{"compound": "B at the Σ11 (113)[1-10] symmetric tilt grain boundary in fcc Cu", "system": "number of solute atoms per unit GB area = 1.18 nm⁻²", "method": "RPBE", "remark": "the same calculation in r2SCAN missed its lab check", "most negative segregation energy among the sites, from the most stable site in bulk Cu (negative = attractive) [eV]": -0.97}